Computed values

| formula | symmetry | theory | result |
|---|---|---|---|
| Cl6 Ga1 Lu1 Rb2 | No. 148 | DFT-r2SCAN | frequency of the highest optical mode at Γ in the computed cell 278.2 cm^-1 |
| ordered Mg₀.₈Zn₀.₂O | No. 166 | MACE-MPA-0 (machine-learned potential) | atomic volume 9.8 Å^3/atom |
| Co1 Mo2 Ti3 | No. 123 | DFT-r2SCAN | net spin moment 0.04 Bohr magnetons per atom |
| Co1 Ir1 Si2 Y1 | No. 119 | DFT-r2SCAN | density 8.488 g/cm^3; average nearest-neighbor distance 2.480 Å; cell parameter a 3.956 Å; c-axis length 9.904 Å; ⟨dNN⟩ (Y site, 16-fold coordination) 3.113 Å |